orthorhombic HfNb5Pd2 (Immm) by r2SCAN (remark: doubtful: the cell and its end members may not have kept one structure) => energy of mixing from Nb3Pd and Hf3Pd in the Cmmm structure 82.21 meV/atom